Computed values

formula; symmetry; case; functional; remark; result; expt.
Ti2NbMo3N6; R3; C_N (site 1 of 2), site fraction 1/24; PBEsol; -; density of states within about 0.4 eV of the Fermi level 0.331 states/eV per atom; -
SrAuCuGe2; I-4m2; (100) surface, 10.9 Å film; LDA; -; work function 3.8 eV; -
TiRh2Si; I4/mmm; -; MACE-MPA-0 (machine-learned potential); -; volume 14 Å³ per atom; -
In4Sn3O12; P1; Ga_In (site 3 of 4), site fraction 1/8; HISS; doubtful: the cell isn't fully relaxed; "calculated widest gap near the Fermi level 4.169 eV; calculated gap between filled and empty levels 4.169 eV"; In4Sn3O12 (phase not stated): optical gap 3.5 eV (film, 1e+21 carriers per cm³, 298 K, rough value, sputtered at room temperature, degenerate n-type, optical transmission)
strontium digermanide; Pnma; La_Sr (9-fold site), site fraction 1/8; PET-OMAD-S (machine-learned potential); -; substitution energy -0.4 eV; -
Pd2Te3; R-3m; (11-20) surface, 6.0 Å film; optB88-vdW; doubtful: it includes the strain energy of another functional's geometry; surface energy 0.7 J/m²; -
TiV3Ru8Ni4; I4/mmm; -; HSE06; -; calculated band gap 0.0 eV; -
MnPt8; I4/mmm; neutral Mn_Pt (next to 2 Mn and 10 Pt), calculated in a cell of 27 atoms; PBEsol; doubtful; net spin moment of the cell 16.67 μB; -
HfZrSnS6; -; Ti_Sn in a sheet, site fraction 1/4; vdW-DF3-opt2; -; ionization energy 6.7 eV; -
IrPtSi; F-43m; Ge_Si, site fraction 1/8; r2SCAN; -; density of states within about 0.4 eV of the Fermi level 0.308 states/eV per atom; -
SrIrSi; P213; (001) surface, 9.7 Å film; HSE06; -; calculated band gap 0.0 eV; -
SrIrBN; P4/nmm; -; PBEsol; -; "elastic constant C33 249.4 GPa; elastic constant C44 58.63 GPa; Poisson's ratio (Hill average) 0.304; longitudinal speed of sound in a polycrystal 5.148 km/s; transverse speed of sound in a polycrystal 2.733 km/s; elastic Debye temperature 376.7 K"; -
RhPdZnGa; P4mm; (110) surface, 10.7 Å film; HSE06; -; calculated band gap 0.0 eV; -
Hf2CN4; P-3m1; (10-11) face, thickness t = 5.7 Å; r2SCAN; -; calculated smallest direct gap 3.271 eV; -
SnPt4S10; P-1; -; HSE06; -; "calculated widest gap near the Fermi level 1.658 eV; calculated gap between filled and empty levels 1.658 eV"; -
PtPd3Se8; C2/m; -; PET-MAD-S 1.6 (machine-learned potential); doubtful: it includes the strain energy of another functional's geometry; formation energy -0.3 eV per atom; -